formula & symmetry & case & method & remark & ¹⁷⁷Hf Fermi contact hyperfine interaction [MHz] & axial hyperfine constant b of hafnium-177 with A∥ = a + 2b [MHz] \\
\hline
monoclinic HfO2 & - & hydrogen–aluminum complex (H_i–Al_Hf), charge -1, spin 1/2, about C1 symmetry, nucleus: Hf with 7 O at 2.07 to 2.23 Å, 3.26 Å from the atom with the most spin & HSE06 hybrid DFT & hardly checked against measurements for such a metal; this charge is never the stable one; the orbital term is left out, and may be large; the isotropic part lacks core polarization & -17.5 & 5.05 \\
HfZrO4 & Pc, no. 7 & substitutional magnesium on the hafnium site (Mg_Hf), polar orthorhombic phase, Hf and Zr in alternate (001) planes, charge -1, spin 1/2, about C1 symmetry, nucleus: Hf with 7 O at 2.03 to 2.26 Å, 2.26 Å from the atom with the most spin & DD-PBE0 on HSE06 geometries & the isotropic part lacks core polarization & -15.0 & -0.65 \\